Simulation summary

[LDA+U] PuBr3 (space group Cmcm), 2D sheet, 2L: net magnetic moment = 1.25 μB/atom
[LDA] ZnBe2Te3 (0 1 0) (space group Cc), d_slab = 12.2 Å: calculated smallest direct gap = 2.321 eV
[r2SCAN+D4] ordered Cd0.5Zn0.5Se0.75Te0.25 (space group Pm), neutral Te-on-Cd antisite (site 3 of 4), 32-atom supercell (remark: doubtful: the moment doesn't fit the electron count, so bands are partly filled on this k-mesh): net spin moment of the cell = 1.818 μB, largest spin moment on one atom = 0.621 μB
[vdW-DF-cx] Al4NiRh2Ir (space group R-3m), neutral Ir vacancy, relative to the pure elements, supercell of 32 atoms (remark: doubtful: it includes the strain energy of another functional's geometry): formation energy = 1.69 eV
[HSE06] Cu2UGe2 (1 0 0) (space group I4/mmm), d_slab = 4.0 Å: density of states within about 0.2 eV of the Fermi level = 0.340 states/eV per atom, spin polarisation near the Fermi level = 9.58 %, largest spin moment on one atom = 2.637 μB
[HISS] Zn3Ni4Ge (1 0 0) (space group I4/mmm), d_slab = 9.6 Å: work function = 4.68 eV
[PBEsol] Nb2Ta2CN (11-20) (space group P3m1), d_slab = 6.2 Å: calculated band gap = 0.00 eV
[PET-OMAD-S (machine-learned potential)] Y2CuSe (space group Cmcm): volume = 22.3 Å³/atom
[PET-MAD-S 1.6 (machine-learned potential)] Al2Pd4YLa (space group P-6m2), Zn substituting for Al, 1-in-8 replacement: substitution energy = 0.54 eV
[HSE12] Ga2Zn2Ca2Sr (11-20) (space group R-3m), d_slab = 4.5 Å (remark: doubtful: it includes the strain energy of another functional's geometry): surface energy = 0.70 J/m2
[HSE06] CaAg2SnS4 (space group I-42m): calculated band gap = 2.12 eV
[vdW-DF-cx] V2ReMoS8 (space group Pmm2), neutral Mo-on-V antisite (site 1 of 2), 24-atom cell: density of states within about 0.4 eV of the Fermi level = 0.206 states/eV per atom